Simulation summary

Task: estimate the r²SCAN result for BiMg8Sn4 [Pm-3m, #221].
Answer: ΔEf -0.13 eV/atom

Task: estimate the r²SCAN result for C2La2Mo [P4_2/mnm, #136].
Answer: density of states at the Fermi energy 0.49 per eV per atom

Task: estimate the HSE06 result for AsPt2SbSr [P4/nmm, #129].
Answer: theoretical electronic band gap 0.00 eV

Q: What does r²SCAN give for Ge4HfNi4Sc2 [Immm, #71]?
A: The per-atom electron population of the occupied Sc(3d) states is 1.9, the centroid of the occupied Sc 3d PDOS (EF = 0) is -2.32 eV, the per-atom electron population of the occupied Hf(5d) states is 3.1, the centroid of the occupied Hf 5d PDOS (EF = 0) is -2.63 eV, the per-atom electron population of the occupied Ni(3d) states is 8.9 and the centroid of the occupied Ni 3d PDOS (EF = 0) is -2.11 eV.

Task: estimate the r2SCAN+rVV10 result for Bi2PSeSr6 [P2_1/c, #14].
Answer: V/N 36.9 A^3/atom

Q: What does r²SCAN give for AlWZr [R-3m, #166]?
A: The Vzz at the Al nucleus is -2.54 ×10²¹ V/m², the EFG asymmetry parameter η at the Al site is 0.52, the unsigned quadrupole coupling constant (QCC) of Al is 9.00 MHz and the maximum aluminum nuclear quadrupole resonance (NQR) frequency is 2.58 MHz.

Q: What does r2SCAN+rVV10 give for Se [Cc, #9]?
A: The stiffness coefficient c11 is 11.5 GPa, the stiffness coefficient c12 is 7.6 GPa, the stiffness coefficient c13 is 7.4 GPa, the stiffness coefficient c22 is 9.7 GPa, the stiffness coefficient c23 is 1.6 GPa and the stiffness coefficient c33 is 23.1 GPa.

Q: What does r²SCAN give for Nb5Ta4V [P4/mmm, #123]?
A: The intraband plasma frequency is 5.81 eV, the rms band velocity at the Fermi level is 4.23 ×10⁵ m/s, the bulk resistivity × electron mean free path is 6.67 ×10⁻¹⁶ Ω m², the smallest intraband plasma frequency is 4.33 eV, the maximum plasma energy ħω_p is 6.42 eV and the resistivity × MFP along the best axis is 5.43 ×10⁻¹⁶ Ω m².